Calculated properties

Within DD-PBE0 on HSE06 geometries, a rhenium substitutional on gallium in InGaZnO4 (indium gallium zinc oxide) (P2/m) (Ga and Zn ordered in rows, charge +1, spin 3/2, about C1 symmetry, nucleus: In with 6 O at 2.14 to 2.24 Å, 3.64 Å from the atom with the most spin) is found to have a C_Q(¹¹⁵In) of 155 MHz and a Voronoi spin population of the atom of 0.005 electrons.
Within PBEsol on HSE06 geometries, an indium substitutional on gallium paired with a lithium substitutional on gallium in beta-Ga2O3 (C2/m) (charge -1, spin 1/2, on the Ga site with 4 O at a mean 1.84 Å and the Ga site with 6 O at a mean 2.00 Å, about C1 symmetry, nucleus: In with 6 O at 2.06 to 2.21 Å, part of the defect, 2.17 Å from the atom with the most spin) is found to have a C_Q(¹¹⁵In) of 142 MHz and a Voronoi spin population of the atom of -0.004 electrons.